Relaxed structures from a DFT study of Ti on Hf's site next to interstitial N in HfO2 (P21/c)

They can include metastable forms and reference structures, such as a clean host or a free molecule. Learned potentials proposed many of the starting structures, and made any amorphous part.

A periodic cell (Hf47NO96Ti, charge -2, net moment 1 μB), relaxed in HSE06:
145
Lattice="-4.2489 10.3633 -5.2169 4.2489 10.3633 5.2169 11.0918 -5.1816 -5.2374" pbc="T T T"
Hf 7.729 5.4 -8.921
O 6.159 6.516 -7.96
O 6.642 3.841 -7.715
O 6.649 9.025 -7.742
O 3.366 6.011 -7.08
O 8.487 0.868 -7.035
O 8.47 6.052 -7.047
O 8.48 11.225 -7.031
Hf 5.085 4.965 -6.743
Hf 5.063 10.111 -6.709
Hf 7.302 2.373 -6.305
Hf 2.226 7.519 -6.31
Hf 7.276 7.562 -6.302
O 3.963 8.527 -6.153
O 9.026 -1.715 -6.039
O 3.912 3.462 -6.019
O 9.015 3.459 -6.029
O -1.21 8.648 -6.01
O 9.034 8.628 -6.041
O 5.763 6.407 -5.354
O 10.859 6.436 -5.35
O 10.854 -3.92 -5.344
O 5.74 1.245 -5.337
O 10.857 1.263 -5.347
O 0.601 6.432 -5.331
O 0.628 11.593 -5.338
O 5.707 11.62 -5.323
O 10.85 11.609 -5.337
O 6.266 9.092 -5.16
O 6.216 3.911 -5.101
O 1.128 9.07 -5.11
O 3 6.755 -4.539
O 8.039 1.725 -4.409
O 8.066 6.893 -4.432
O -2.175 12.075 -4.416
O 8.03 12.055 -4.424
O 2.838 12.246 -4.376
Ti 4.634 7.993 -4.238
Hf 9.76 7.991 -4.153
Hf 9.763 -2.364 -4.143
Hf 4.651 2.802 -4.131
Hf 9.756 2.813 -4.133
Hf -0.457 7.988 -4.121
Hf 9.74 13.147 -4.138
Hf -0.449 13.158 -4.131
Hf 4.637 13.181 -4.126
N 3.854 9.924 -3.801
Hf 6.869 0.208 -3.693
Hf 11.979 0.211 -3.701
Hf 1.785 5.412 -3.713
Hf 6.837 5.435 -3.703
Hf 11.988 5.394 -3.703
Hf 1.842 10.534 -3.727
Hf 6.801 10.528 -3.697
Hf 11.988 10.57 -3.705
Hf 6.871 15.752 -3.713
O 8.602 -0.841 -3.439
O 3.458 4.265 -3.384
O 8.583 4.318 -3.424
O -1.662 9.484 -3.413
O 8.591 9.497 -3.433
O 3.494 14.722 -3.424
O 8.591 14.662 -3.436
O 3.204 8.85 -3.05
O 5.3 1.332 -2.728
O 10.416 1.333 -2.721
O 0.2 6.509 -2.727
O 5.302 6.495 -2.704
O 10.429 6.518 -2.739
O 0.188 11.704 -2.719
O 10.426 11.692 -2.729
O 5.356 11.782 -2.69
O 5.308 16.884 -2.73
O 5.784 -1.333 -2.51
O 0.667 3.829 -2.494
O 5.787 3.845 -2.5
O 10.896 3.844 -2.499
O 0.611 9.026 -2.479
O 5.872 9.04 -2.459
O 10.904 9.028 -2.513
O 0.683 14.21 -2.498
O 5.787 14.243 -2.497
O 7.588 0.844 -1.771
O 2.506 0.866 -1.815
O 2.51 6.083 -1.819
O 7.629 6.066 -1.818
O 12.729 6.061 -1.809
O 2.495 11.197 -1.829
O 7.63 11.236 -1.811
O 2.497 16.418 -1.796
Hf 4.217 10.107 -1.627
Hf 4.226 -0.227 -1.529
Hf -0.876 4.968 -1.528
Hf 4.228 4.991 -1.535
Hf 9.325 4.966 -1.544
Hf 9.316 10.145 -1.542
Hf -0.904 10.156 -1.526
Hf -0.893 15.316 -1.519
Hf 4.222 15.335 -1.522
Hf 1.34 2.371 -1.088
Hf 6.435 2.388 -1.084
Hf 11.537 2.354 -1.081
Hf 1.346 7.581 -1.064
Hf 6.419 7.559 -1.107
Hf 11.553 7.565 -1.096
Hf 1.33 12.714 -1.107
Hf 6.439 12.734 -1.089
Hf 1.322 17.916 -1.069
O 13.257 3.449 -0.802
O 3.041 3.463 -0.796
O 8.165 3.457 -0.827
O 8.174 8.629 -0.811
O 3.053 13.805 -0.824
O 2.975 8.726 -0.632
O 4.858 6.448 -0.096
O 9.992 6.435 -0.128
O 4.873 11.599 -0.118
O 0.243 3.929 0.112
O 5.34 3.949 0.101
O 10.46 3.917 0.103
O 0.222 9.111 0.137
O 5.366 9.078 0.126
O 10.476 9.104 0.105
O 0.253 14.282 0.111
O 5.354 14.282 0.111
O 0.224 19.462 0.128
O 2.074 6.877 0.818
O 7.184 6.9 0.802
O 12.296 6.911 0.789
O 2.078 12.065 0.792
O 7.187 12.065 0.795
O 2.067 17.263 0.813
Hf 3.783 8.005 1.11
Hf 8.898 7.985 1.075
Hf 3.798 13.151 1.075
Hf 6.003 5.409 1.522
Hf 5.998 10.569 1.504
O 2.612 4.296 1.816
O 7.722 9.484 1.802
O 2.615 14.665 1.8
O 2.587 9.475 1.88
O 4.442 6.509 2.52
O 4.437 11.683 2.495
O 4.919 9.029 2.741
Hf 3.347 10.141 3.72

A periodic cell (Hf47NO96Ti, charge -1), relaxed in HSE06:
145
Lattice="-4.2489 10.3633 -5.2169 4.2489 10.3633 5.2169 11.0918 -5.1816 -5.2374" pbc="T T T"
Hf 7.75 5.386 -8.926
O 6.155 6.515 -7.949
O 6.646 3.846 -7.726
O 6.653 9.036 -7.728
O 8.488 11.245 -7.054
O 8.428 0.83 -7.009
O 3.363 6.046 -7.013
O 8.458 6.061 -7.044
Hf 5.091 4.976 -6.74
Hf 5.094 10.147 -6.745
Hf 7.295 2.371 -6.314
Hf 2.234 7.577 -6.333
Hf 7.273 7.566 -6.304
O 9.008 -1.747 -6.019
O 3.908 3.462 -6.026
O 9.008 3.455 -6.036
O -1.177 8.632 -6.015
O 3.98 8.612 -6.025
O 9.015 8.653 -6.046
O 10.852 -3.933 -5.35
O 0.653 6.443 -5.359
O 10.852 6.446 -5.361
O 10.861 11.62 -5.352
O 5.729 1.258 -5.341
O 10.847 1.257 -5.329
O 5.713 6.454 -5.329
O 0.63 11.628 -5.331
O 5.74 11.621 -5.342
O 1.124 9.162 -5.168
O 6.211 3.936 -5.116
O 6.214 9.1 -5.102
O 8.041 1.726 -4.419
O 8.053 6.904 -4.437
O -2.185 12.091 -4.404
O 2.933 12.087 -4.423
O 8.049 12.082 -4.437
N 3.003 7.03 -4.318
Hf 9.77 2.81 -4.154
Hf 9.768 7.993 -4.162
Hf 9.763 -2.382 -4.142
Hf 4.644 2.821 -4.136
Hf -0.363 7.964 -4.119
Ti 4.646 8.083 -4.14
Hf -0.458 13.166 -4.137
Hf 4.652 13.174 -4.143
Hf 9.763 13.171 -4.15
Hf 6.871 0.216 -3.708
Hf 11.992 0.236 -3.733
Hf 6.837 5.437 -3.712
Hf 11.985 5.389 -3.728
Hf 1.765 10.573 -3.716
Hf 6.865 10.571 -3.709
Hf 11.999 10.584 -3.714
Hf 6.869 15.754 -3.708
Hf 1.726 5.409 -3.626
O 1.973 7.489 -3.463
O 3.592 9.511 -3.514
O 8.587 -0.875 -3.42
O 3.476 4.32 -3.413
O 8.581 4.323 -3.437
O -1.641 9.481 -3.424
O 8.592 9.5 -3.434
O 3.483 14.678 -3.423
O 8.586 14.672 -3.418
O 10.42 6.511 -2.753
O 5.306 1.342 -2.73
O 10.421 1.339 -2.732
O 0.011 6.453 -2.657
O 5.3 6.585 -2.746
O 0.21 11.709 -2.734
O 5.31 11.711 -2.731
O 10.411 11.701 -2.745
O 5.312 16.879 -2.748
O 5.793 -1.329 -2.526
O 0.652 3.82 -2.493
O 10.898 3.848 -2.515
O 5.79 3.857 -2.509
O 5.802 9.045 -2.517
O 10.89 9.018 -2.519
O 0.604 9.101 -2.465
O 0.677 14.215 -2.5
O 5.79 14.214 -2.501
O 2.486 0.845 -1.802
O 7.608 0.857 -1.806
O 12.729 6.048 -1.834
O 7.606 6.056 -1.823
O 2.522 11.21 -1.839
O 7.612 11.236 -1.814
O 2.51 16.415 -1.815
Hf 9.321 4.966 -1.558
O 2.404 5.847 -1.64
Hf 4.222 -0.217 -1.534
Hf -0.911 4.963 -1.494
Hf 4.212 4.959 -1.524
Hf -0.923 10.148 -1.516
Hf 4.248 10.144 -1.546
Hf 9.334 10.148 -1.544
Hf -0.89 15.332 -1.53
Hf 4.233 15.336 -1.525
Hf 1.358 7.542 -1.173
Hf 1.331 2.368 -1.085
Hf 6.437 2.379 -1.1
Hf 11.554 2.375 -1.104
Hf 11.549 7.549 -1.108
Hf 6.424 7.562 -1.118
Hf 1.335 12.728 -1.103
Hf 6.442 12.745 -1.086
Hf 1.354 17.923 -1.069
O 3.072 8.619 -0.86
O 3.092 3.384 -0.829
O 8.16 3.457 -0.82
O 13.268 3.467 -0.823
O 8.157 8.642 -0.827
O 3.045 13.822 -0.816
O 4.87 6.438 -0.126
O 9.983 6.435 -0.14
O 4.877 11.61 -0.126
O 0.239 3.918 0.12
O 5.362 3.932 0.105
O 10.466 3.926 0.099
O 0.237 9.106 0.11
O 5.356 9.106 0.098
O 10.467 9.108 0.09
O 0.246 14.287 0.104
O 5.337 14.296 0.115
O 0.239 19.464 0.112
O 2.057 6.942 0.794
O 7.181 6.903 0.783
O 12.287 6.894 0.796
O 2.076 12.063 0.775
O 7.176 12.089 0.806
O 2.099 17.253 0.805
Hf 3.782 7.981 1.071
Hf 8.899 7.985 1.061
Hf 3.783 13.17 1.082
Hf 6.012 5.404 1.515
Hf 6.005 10.571 1.517
O 2.626 4.332 1.78
O 2.622 9.498 1.79
O 7.727 9.49 1.792
O 2.584 14.636 1.822
O 4.448 6.52 2.487
O 4.439 11.687 2.487
O 4.927 9.024 2.718
Hf 3.36 10.145 3.687

A periodic cell (Hf47NO96Ti, charge -2, net moment 1 μB), relaxed in HSE06:
145
Lattice="-4.2489 10.3633 -5.2169 4.2489 10.3633 5.2169 11.0918 -5.1816 -5.2374" pbc="T T T"
Ti 7.834 5.571 -9.002
O 6.194 6.424 -8.013
O 6.64 3.811 -7.734
O 6.642 8.989 -7.733
N 8.693 6.578 -7.638
O 8.453 0.808 -7.025
O 3.373 6.065 -7.044
O 8.492 11.232 -7.049
Hf 5.148 4.973 -6.779
Hf 5.099 10.132 -6.761
Hf 7.321 2.39 -6.337
Hf 7.367 7.508 -6.262
Hf 2.191 7.556 -6.306
O 9.149 3.265 -6.118
O 9.047 -1.745 -6.035
O 3.897 3.484 -6.04
O -1.227 8.682 -6.009
O 3.886 8.665 -6.03
O 9.023 8.693 -5.954
O 8.065 5.556 -5.834
O 10.901 -3.907 -5.361
O 5.668 6.482 -5.361
O 0.635 11.62 -5.363
O 5.743 11.638 -5.357
O 10.851 11.629 -5.358
O 10.873 1.216 -5.347
O 5.745 1.256 -5.345
O 0.601 6.457 -5.332
O 10.82 6.47 -5.342
O 6.182 3.889 -5.123
O 1.079 9.113 -5.103
O 6.199 9.154 -5.134
O -2.079 11.938 -4.633
O 8.045 1.729 -4.418
O 2.926 6.915 -4.429
O 2.93 12.079 -4.43
O 8.051 12.121 -4.426
Hf 9.795 2.776 -4.165
Hf 4.681 7.982 -4.154
Hf 9.799 -2.408 -4.134
Hf 4.652 2.826 -4.149
O 7.887 7.248 -4.123
Hf -0.51 8.047 -4.101
Hf 9.754 8.026 -4.093
Hf -0.452 13.163 -4.148
Hf 4.643 13.165 -4.149
Hf 9.809 13.215 -4.141
Hf 7 5.427 -3.852
Hf 6.887 0.217 -3.713
Hf 11.998 0.194 -3.719
Hf 1.743 5.431 -3.703
Hf 11.98 5.385 -3.719
Hf 1.748 10.568 -3.685
Hf 6.894 10.598 -3.722
Hf 11.984 10.581 -3.717
Hf 6.88 15.759 -3.693
O 8.597 -0.886 -3.437
O 3.446 4.311 -3.425
O 8.649 4.301 -3.445
O -1.803 9.512 -3.409
O 3.466 9.478 -3.409
O 8.676 9.643 -3.439
O 3.466 14.681 -3.426
O 8.574 14.665 -3.423
O 5.318 6.506 -2.758
O 5.31 1.327 -2.749
O 10.437 1.314 -2.748
O 0.166 6.536 -2.726
O 10.425 6.506 -2.727
O 0.237 11.717 -2.745
O 5.314 11.703 -2.747
O 10.439 11.7 -2.74
O 5.296 16.884 -2.733
O 5.777 -1.335 -2.505
O 5.78 3.84 -2.524
O 10.919 3.837 -2.492
O 0.664 3.863 -2.523
O 5.801 9.034 -2.524
O 10.908 9.016 -2.5
O 0.589 9.064 -2.504
O 0.673 14.223 -2.498
O 5.768 14.222 -2.508
O 2.531 0.9 -1.907
O 7.622 0.869 -1.828
O 7.613 5.981 -1.818
O 2.493 6.089 -1.831
O 12.745 6.054 -1.826
O 2.522 11.243 -1.813
O 7.604 11.233 -1.802
O 2.498 16.443 -1.825
Hf 4.228 4.983 -1.57
Hf 4.219 -0.208 -1.55
Hf -0.901 4.956 -1.523
Hf 9.341 4.952 -1.534
Hf 4.228 10.14 -1.548
Hf 9.343 10.176 -1.532
Hf -1.18 10.266 -1.512
Hf -0.888 15.323 -1.509
Hf 4.205 15.343 -1.532
Hf 1.335 2.378 -1.157
Hf 6.469 7.523 -1.158
Hf 6.44 2.374 -1.117
Hf 11.572 2.377 -1.095
Hf 11.569 7.545 -1.095
Hf 1.276 7.603 -1.102
Hf 1.306 12.72 -1.096
Hf 6.45 12.759 -1.105
Hf 1.309 17.951 -1.083
O 8.184 8.621 -0.859
O 8.164 3.443 -0.823
O 3.037 3.49 -0.812
O 13.273 3.48 -0.822
O 3.022 8.658 -0.813
O 3.028 13.833 -0.818
O 4.883 6.439 -0.144
O 9.996 6.434 -0.124
O 4.872 11.625 -0.138
O 0.267 3.898 0.11
O 5.347 3.92 0.108
O 10.461 3.929 0.106
O 5.354 9.098 0.072
O 10.476 9.102 0.104
O 0.262 14.302 0.116
O 5.34 14.303 0.096
O 0.238 19.49 0.082
O 0.258 9.097 0.159
O 2.075 6.886 0.787
O 7.19 6.896 0.761
O 12.309 6.892 0.786
O 2.069 12.069 0.785
O 7.183 12.086 0.766
O 2.061 17.27 0.805
Hf 3.78 7.988 1.056
Hf 8.905 7.981 1.057
Hf 3.778 13.174 1.056
Hf 6.003 5.41 1.507
Hf 6.011 10.579 1.473
O 2.602 4.265 1.82
O 2.621 9.488 1.807
O 7.725 9.479 1.769
O 2.61 14.669 1.797
O 4.434 6.524 2.478
O 4.445 11.703 2.465
O 4.935 9.037 2.692
Hf 3.378 10.144 3.699

A periodic cell (Hf47NO96Ti, charge -3, net moment 2 μB), relaxed in HSE06:
145
Lattice="-4.2489 10.3633 -5.2169 4.2489 10.3633 5.2169 11.0918 -5.1816 -5.2374" pbc="T T T"
Hf 7.754 5.388 -8.924
O 6.147 6.507 -7.965
O 6.661 9.022 -7.79
O 6.647 3.837 -7.723
O 8.458 6.053 -7.056
O 8.486 11.233 -7.056
O 8.421 0.816 -6.996
O 3.369 6.03 -7.007
Hf 5.102 4.957 -6.736
Hf 5.12 10.149 -6.748
Hf 7.293 2.364 -6.305
Hf 2.266 7.571 -6.289
Hf 7.256 7.57 -6.299
O 3.997 8.623 -6.085
O 9.069 8.608 -6.074
O 9.011 -1.761 -6.03
O 3.911 3.45 -6.026
O 9.007 3.45 -6.036
O -1.187 8.638 -6.01
O 10.855 -3.933 -5.357
O 0.613 6.447 -5.368
O 5.769 6.379 -5.356
O 5.733 1.24 -5.34
O 10.844 1.253 -5.331
O 10.853 6.44 -5.343
O 0.617 11.645 -5.345
O 10.853 11.62 -5.35
O 5.703 11.664 -5.346
O 1.116 9.181 -5.17
O 6.417 9.187 -5.249
O 6.216 3.899 -5.106
O 8.042 1.727 -4.413
O 8.059 6.906 -4.432
O -2.188 12.095 -4.406
O 8.033 12.075 -4.438
O 2.898 12.151 -4.403
N 2.991 6.992 -4.304
Ti 4.728 8.071 -4.253
Hf 9.777 2.808 -4.155
Hf 9.76 7.997 -4.161
Hf 9.77 -2.381 -4.149
Hf 4.641 2.812 -4.131
Hf -0.342 7.968 -4.115
Hf -0.451 13.165 -4.145
Hf 4.645 13.178 -4.141
Hf 9.746 13.157 -4.15
Hf 6.874 0.207 -3.702
Hf 11.994 0.229 -3.743
Hf 6.845 5.429 -3.705
Hf 11.985 5.392 -3.724
Hf 6.807 10.534 -3.722
Hf 1.792 10.573 -3.68
Hf 12.001 10.587 -3.707
Hf 6.869 15.757 -3.7
Hf 1.738 5.444 -3.643
O 1.88 7.512 -3.468
O 8.601 -0.856 -3.447
O 3.476 4.3 -3.413
O 8.594 4.317 -3.434
O -1.644 9.481 -3.426
O 8.59 9.496 -3.436
O 3.512 9.626 -3.442
O 3.486 14.701 -3.423
O 8.585 14.667 -3.426
O 5.3 1.327 -2.734
O 10.43 1.339 -2.734
O -0.021 6.444 -2.651
O 5.342 6.485 -2.681
O 10.428 6.513 -2.746
O 0.179 11.737 -2.712
O 5.299 11.725 -2.727
O 10.409 11.699 -2.744
O 5.317 16.878 -2.742
O 5.793 -1.33 -2.523
O 0.64 3.797 -2.495
O 5.799 3.827 -2.51
O 10.906 3.844 -2.511
O 10.889 9.018 -2.513
O 5.847 9.053 -2.481
O 0.684 14.23 -2.501
O 5.789 14.216 -2.502
O 0.587 9.121 -2.449
O 2.482 0.839 -1.808
O 7.61 0.862 -1.803
O 12.722 6.035 -1.816
O 7.655 6.075 -1.825
O 2.485 11.242 -1.776
O 7.617 11.245 -1.819
O 2.504 16.422 -1.81
Hf 9.331 4.966 -1.552
O 2.403 5.854 -1.646
Hf 4.21 10.125 -1.586
Hf 9.315 10.144 -1.551
Hf 4.229 -0.218 -1.529
Hf -0.905 4.953 -1.501
Hf 4.226 4.977 -1.541
Hf -0.93 10.162 -1.514
Hf -0.894 15.327 -1.531
Hf 4.233 15.341 -1.523
Hf 1.352 7.544 -1.194
Hf 1.34 2.368 -1.096
Hf 6.437 2.374 -1.096
Hf 11.55 2.363 -1.096
Hf 6.416 7.557 -1.127
Hf 11.545 7.551 -1.103
Hf 1.315 12.746 -1.088
Hf 6.434 12.731 -1.093
Hf 1.352 17.925 -1.059
O 3.088 3.384 -0.835
O 8.157 3.47 -0.821
O 13.268 3.455 -0.828
O 3.055 8.612 -0.842
O 8.164 8.64 -0.817
O 3.037 13.836 -0.809
O 4.857 6.447 -0.105
O 9.987 6.435 -0.131
O 4.872 11.616 -0.125
O 0.245 3.919 0.098
O 10.47 3.935 0.101
O 5.357 3.951 0.099
O 0.233 9.107 0.119
O 5.345 9.095 0.11
O 10.472 9.099 0.096
O 0.251 14.301 0.116
O 5.341 14.301 0.107
O 0.228 19.463 0.117
O 2.049 6.941 0.795
O 7.182 6.902 0.785
O 12.285 6.899 0.805
O 2.063 12.086 0.806
O 7.175 12.072 0.801
O 2.09 17.259 0.813
Hf 3.776 7.979 1.073
Hf 8.902 7.984 1.071
Hf 3.791 13.17 1.078
Hf 6.006 5.412 1.517
Hf 5.995 10.562 1.507
O 2.634 4.339 1.769
O 2.621 9.504 1.794
O 7.721 9.481 1.796
O 2.583 14.64 1.819
O 4.443 6.525 2.496
O 4.433 11.673 2.481
O 4.922 9.022 2.727
Hf 3.36 10.143 3.692
